Computed values

At the r²SCAN level, Pd6PtGa2 (space group Fmmm) shows an elastic tensor component C11 of 231 GPa, an elastic tensor component C12 of 179 GPa, an elastic tensor component C13 of 129 GPa, an elastic tensor component C22 of 199 GPa, an elastic tensor component C23 of 165 GPa and an elastic tensor component C33 of 222 GPa.
According to r²SCAN, orthorhombic Ba₂Au₃As (space group Fmmm) has an elastic tensor component C11 of 67.9 GPa, an elastic tensor component C12 of 30.4 GPa, an elastic tensor component C13 of 32.5 GPa, an elastic tensor component C22 of 97.6 GPa, an elastic tensor component C23 of 60.3 GPa and an elastic tensor component C33 of 91.3 GPa.
According to r2SCAN+rVV10, orthorhombic LaGeSb (space group Cmcm) has an elastic tensor component C11 of 124 GPa, an elastic tensor component C12 of 44.0 GPa, an elastic tensor component C13 of 51.5 GPa, an elastic tensor component C22 of 104 GPa, an elastic tensor component C23 of 36.3 GPa and an elastic tensor component C33 of 136 GPa.
At the r2SCAN+U level, monoclinic NiP₄O₁₁ (space group P2₁/c) shows an elastic tensor component C11 of 77.9 GPa, an elastic tensor component C12 of 2.5 GPa, an elastic tensor component C13 of 24.0 GPa, an elastic tensor component C22 of 77.6 GPa, an elastic tensor component C23 of 21.1 GPa and an elastic tensor component C33 of 97.4 GPa.